Computed values

According to r²SCAN, Ti solute atom in the [001]-tilt Σ5 (310) symmetric grain boundary of bcc Mo (substituting for Mo 1.2 Å from the boundary plane, one solute atom per 0.78 nm²) (remark: this method missed its lab check) has an energy change on moving the solute from a substitutional site in bulk Mo to the segregation site of 0.13 eV.